Computed values

erbium aluminum garnet (Al5Er3O12)
functional: DFT-r2SCAN
O-site Vzz: 2.44 ×10²¹ V/m²
EFG asymmetry (O): 0.95
absolute value of the nuclear quadrupole coupling constant of oxygen: 1.51 MHz
highest pure quadrupole resonance frequency of oxygen: 0.403 MHz

Co3Ta2 (No. 43)
functional: DFT-r2SCAN
Ta-site Vzz: -9.26 ×10²¹ V/m²
EFG asymmetry (Ta): 0.98
absolute value of the nuclear quadrupole coupling constant of tantalum: 710 MHz
highest pure quadrupole resonance frequency of tantalum: 136 MHz

WSc3B7 (No. 63)
functional: DFT-r2SCAN
W-site Vzz: 25.2 ×10²¹ V/m²
EFG asymmetry (W): 0.38

RhCoBiO6 (No. 149)
functional: r2SCAN+U
Bi-site Vzz: -10.2 ×10²¹ V/m²
EFG asymmetry (Bi): 0.00
absolute value of the nuclear quadrupole coupling constant of bismuth: 104 MHz
highest pure quadrupole resonance frequency of bismuth: 17.3 MHz
Co-site Vzz: 0.12 ×10²¹ V/m²
EFG asymmetry (Co): 0.00

WTi2Ge2 (No. 127)
functional: DFT-r2SCAN
Ge-site Vzz: 6.55 ×10²¹ V/m²
EFG asymmetry (Ge): 0.68
absolute value of the nuclear quadrupole coupling constant of germanium: 31.0 MHz
highest pure quadrupole resonance frequency of germanium: 4.97 MHz

AlCo2ScC (No. 63)
functional: DFT-r2SCAN
C-site Vzz: -2.92 ×10²¹ V/m²
EFG asymmetry (C): 0.35

Sr5LaZn6 (Cmmm)
functional: DFT-r2SCAN
La-site Vzz: 1.54 ×10²¹ V/m²
EFG asymmetry (La): 0.06
absolute value of the nuclear quadrupole coupling constant of lanthanum: 7.69 MHz
highest pure quadrupole resonance frequency of lanthanum: 1.65 MHz

Ga2NiMg8 (No. 12)
functional: DFT-r2SCAN
Ni-site Vzz: -1.60 ×10²¹ V/m²
EFG asymmetry (Ni): 0.43
absolute value of the nuclear quadrupole coupling constant of nickel: 6.25 MHz
highest pure quadrupole resonance frequency of nickel: 3.22 MHz
Ga-site Vzz: 2.89 ×10²¹ V/m²
EFG asymmetry (Ga): 0.77